Computed values

| compound | space group | theory | result |
|---|---|---|---|
| Cs2NiCl5 | I4mm | SevenNet-l3i5+D3(BJ) (machine-learned potential) | elastic constant C44 6.47 GPa; highest zone-centre vibration of the computed cell 337.2 cm⁻¹; Poisson's ratio (Hill average) 0.330; longitudinal speed of sound in a polycrystal 2.433 km/s; transverse speed of sound in a polycrystal 1.225 km/s; elastic Debye temperature 127.8 K |
| Y3ScC2Se2 | P3m1 | PET-MAD-S 1.6 (machine-learned potential) | elastic constant C44 74.04 GPa; Poisson's ratio (Hill average) 0.199; longitudinal speed of sound in a polycrystal 6.030 km/s; transverse speed of sound in a polycrystal 3.696 km/s; elastic Debye temperature 452.8 K |